First-principles data

Q: What does r²SCAN give for the (010) surface of Ba$_{2}$AuSe in Pmmn (13.1 Å film)?
A: The calculated E$_{g}$ is 0.0 eV.

Task: estimate the LDA+U+SOC result for LaCO in C2/m.
Answer: calculated largest spacing between adjacent energy levels near the Fermi level 2.872 eV and calculated gap between the highest occupied and lowest unoccupied levels 2.872 eV

Task: estimate the PBEsol result for a F dopant on a N site in copper nitride in Pm$\bar{3}$m (1 in 8) (remark: doubtful: two programs disagree under PBEsol).
Answer: ΔE$_{sub}$ -1.6 eV

Q: What does PBEsol give for As substituting for Te (site 2 of 5) in Cd3Hg2Te5 in Cm (1 in 15) (remark: doubtful)?
A: The ΔE$_{sub}$ is 1.1 eV.

Q: What does HSE06 give for Heusler MgNi2In in Fm-3m?
A: The electronic DOS in a window of about ±0.2 eV centered on the Fermi energy is 0.393 states/eV per atom and the ⟨v$_{F}$⟩ is 8.800 10⁵ m/s.

Task: estimate the AM05 result for the (010) surface of ordered Ga$_{0.25}$Al$_{0.75}$P$_{0.5}$Sb$_{0.5}$ in Cm (8.2 Å film).
Answer: valence band maximum below the vacuum level 5.0 eV

Q: What does BEEF-vdW give for a N dopant on an O site in La$_{4}$MnOS$_{6}$ in P6$_{3}$mc (1 in 4) (remark: not the ground state)?
A: The total magnetic moment per cell is 19 μ_B and the maximum spin magnetic moment on a single atom is 4.205 μ_B.

Task: estimate the HSE06 result for the (110) surface of Ta$_{5}$Cu in C2/m (9.6 Å film).
Answer: electronic DOS in a window of about ±0.2 eV centered on the Fermi energy 0.672 states/eV per atom